DFT results

hydroxylated α-cristobalite SiO2(101) (single silanols, 4.9 OH/nm²), C atom (in a molecule with no bond to the surface; bonded to O and Ru; one of 2 alike) of intact adsorbed RuCpEt(CO)2, adsorbed at an areal density of 0.61/nm² by PBEsol ΔSCF on r²SCAN+rVV10 geometries (remark: its lab check passed, but had no case like this) => C 1s BE (vs. E_vac of the adsorbate-free surface, one-point calibration to experiment) 292.92 eV
bare amorphous HfO2 substrate, C atom (bonded to 3 H and C) of intact adsorbed EtOH, adsorbed at an areal density of 0.84/nm² by HSE06 ΔSCF on r²SCAN+rVV10 geometries (remark: its lab check passed, but had no case like this; one small patch, and a learned potential made the glass; at best metastable, as a reacted form is lower) => C 1s BE (vs. E_vac of the adsorbate-free surface, one-point calibration to experiment) 290.63 eV